According to PBEsol, WRuN2 (P63/mmc) has a DOS near E_F (about ±0.2 eV) of 0.715 states/eV per atom.
According to revTPSS, Fe₄Mn (R3̄m) (remark: doubtful) has a DOS near E_F (about ±0.2 eV) of 1.566 states/eV per atom.